r²SCAN+rVV10 gives wurtzite-structure Al$_{0.83}$Sc$_{0.17}$N with 50% of its cation sites occupied by Ga (stress-free, Ga$_{24}$Al$_{16}$Sc$_8$N$_{48}$ SQS supercell, one configuration) a (Z*$_{11}$ + Z*$_{22}$)/2 of N, mean, with axis 3 along c of -2.69 e and a mean Z*$_∥$(N), parallel to c of -2.83 e.